Simulation summary

trigonal VBaLiCl6 [P312] by r2SCAN+U+rVV10 -> θCW 0.85 K
LaMg2Pd2Ga2 [R-3m] by r2SCAN -> Vzz at the Ga nucleus 11.7 ×10²¹ V/m², gallium electric field gradient (EFG) asymmetry parameter 0.00, magnitude of CQ(Ga) 48.5 MHz, highest pure quadrupole resonance frequency of gallium 24.3 MHz
trigonal RbFr3Te2O8 [P-3m1] by r2SCAN shifted to the HSE06 gap -> real part of the refractive index at 589 nm with the electric field perpendicular to c 1.70, index of refraction along c at a wavelength of 589 nm 1.74
KAgCO3 [Ibca] by r2SCAN -> number of electrons in occupied 2p states per O atom 4.8, DOS-weighted average of E − E_VBM over occupied O 2p states -3.75 eV
orthorhombic Co3Mn [Immm] by r2SCAN -> Mn 3d contribution to N(EF) in states per eV per Mn atom 0.25, Co 3d contribution to N(EF) in states per eV per Co atom 0.48
monoclinic Mo6W3Nb [P2_1/m] by r2SCAN -> density of states at the Fermi level with spin-orbit coupling 0.50 per eV per atom
tetragonal Sn3Pt4MnLa2 [P-4m2] by r2SCAN -> number of electrons in occupied 5d states per La atom 2.1, centre of gravity of the occupied La 5d states with respect to the Fermi energy -2.41 eV, number of electrons in occupied 4f states per La atom 0.2, centre of gravity of the occupied La 4f states with respect to the Fermi energy -1.92 eV, number of electrons in occupied 3d states per Mn atom 5.4, centre of gravity of the occupied Mn 3d states with respect to the Fermi energy -3.40 eV
rhombohedral In2CeRbI6 [R3] by r2SCAN+U -> μ0M 0.023 T